Within r2SCAN meta-GGA, a Ge atom occupying a Ga lattice site in MgPd2Ga (space group P63/mmc, No. 194) (substituted fraction x = 1/8) is found to have a unit-cell edge length a of 4.265 Å, a c lattice constant of 8.399 Å, a ⟨dNN⟩ (dopant site, 6-fold coordination) of 2.542 Å and an atomic volume change ΔΩ/Ω0 of -0.047 %.
Within HSE06 hybrid DFT, Nb8SnAu3C4 (space group Imm2) is found to have a density of electronic states g(E) within roughly 0.4 eV on either side of the Fermi level of 0.356 states/eV per atom and a mixing energy relative to Nb2AuC and Nb2SnC in the P63/mmc structure of -34.26 meV/atom.
Within HISS, the (100) YbAg2Si2 surface (space group I4/mmm, No. 139) (6.2 Å slab) is found to have a theoretical band gap of 0.00 eV.
NiIrCu12 (space group P-1, No. 2) was studied in HSE06 hybrid DFT, where its theoretical band gap equals 0.00 eV.
the (110) TiTaFeCo surface (space group F-43m, No. 216) (8.4 Å slab) was studied in DFT (PBEsol), where its E_vac − EF equals 4.35 eV.
The neutral F self-interstitial in InCrGaF6 (space group C2, No. 5) (27-atom cell, chemical potentials of the pure elements) was studied in r2SCAN+rVV10 (remark: doubtful: it includes the strain energy of another functional's geometry), where its formation energy equals -3.89 eV.
Pd2SnSe3 (space group P-3m1) was studied in DFT (PBEsol) (remark: without LO-TO splitting), where its highest phonon wavenumber at q = 0 (without LO–TO splitting) equals 225 1/cm.
Within r2SCAN+D3(BJ), P substituting for S in SnS2 (space group C2/m) (1 in 24) is found to have a M_tot per cell of 1 μ_B and a maximum spin magnetic moment on a single atom of 0.551 μ_B.
Within EV93, RbO3 (space group P21/c) is found to have a theoretical band gap of 0.00 eV.
the (101) Zr2Nb2Pd surface (space group I4/mmm, No. 139) (6.5 Å slab) was studied in BEEF-vdW, where its density of electronic states g(E) within roughly 0.2 eV on either side of the Fermi level equals 1.326 states/eV per atom.
A Zn atom occupying a Ga lattice site (site 1 of 2) in Ga3AlSb4 (space group P-4m2, No. 115) (substituted fraction x = 1/12) was studied in MS1 (remark: doubtful: it includes the strain energy of another functional's geometry), where its ΔE_sub equals 0.47 eV.
Within rev-vdW-DF2, a Pb atom occupying a Zr lattice site in rock-salt ZrC (substituted fraction x = 1/16) is found to have a density of electronic states g(E) within roughly 0.4 eV on either side of the Fermi level of 0.214 states/eV per atom.